We ran r2SCAN on Pb5C3Ge2 (P3m1, No. 156) (remark: doubtful: it includes the strain energy of another functional's geometry) and found that its energy of formation is 1.04 eV/atom.
We ran LDA on PbCdSe2 (P-6m2, No. 187) and found that its density of states within about 0.2 eV of the Fermi level is 0.313 states/eV per atom.
When SnWS5 (I4mm, No. 107) is calculated with PBE, the volume is 33.9 Å³/atom.
We ran PBEsol on Ca2Pd2Ge (Fdd2, No. 43) (+1% (100) biaxial strain) and found that its lattice constant a is 9.755 Å, its lattice constant b is 15.53 Å, its lattice constant c is 5.602 Å, its density is 5.722 g/cm³, its mean distance to the nearest neighbour is 2.703 Å and its shortest distance from Ge to its first shell of neighbours is 2.485 Å.